Crystal  Case  Method  Remark  Ionic polarisation (point-charge model, formal valences) [μC cm⁻²]
(Nd + Ta)-doped rutile TiO₂ (16-f.u. cell, Ti sites substituted with 1 Nd and 1 Ta)  lowest arrangement found, stress-free, space group Cm, the ideal rutile cell's axes a ≤ b  DFT (PBEsol)  not checked against measurements; the rutile cell is partly reconstructed; the rutile cell can't hold a distortion that may lower it; the cell is polar, so this may be a frozen ferroelectric's response; undoped rutile TiO2 comes out much too soft; includes local shifts around the defects  16.9